We ran DFT-HSE06 on Sr on Hf's site next to Ti on Hf's site in HfO2 in Pca21 (in its lowest form at each charge) (remark: the pair may not be bound; the supercell may bias an open shell's anisotropy; not checked against measurements) and found that its change in defect formation energy at -1.5% volumetric strain under hydrostatic deformation, charge state -3, Fermi level at the VBM is 323 meV, its change in defect formation energy at +1.5% volumetric strain under hydrostatic deformation, charge state -3, Fermi level at the VBM is -312 meV, its change in defect formation energy at -2% biaxial strain in the (001) plane for charge state -3, with the Fermi level at the VBM is 391 meV, its change in defect formation energy at +2% biaxial strain in the (001) plane for charge state -3, with the Fermi level at the VBM is -493 meV, its formation energy change ΔE_form at the VBM for defect charge -3 (uniaxial stress ∥ [100], -1% strain) is 27 meV and its formation energy change ΔE_form at the VBM for defect charge -3 (uniaxial stress ∥ [100], +1% strain) is -34 meV.